Calculated properties

[rev-vdW-DF2] PbSnSe2Te, sheet (remark: doubtful): work function = 5.56 eV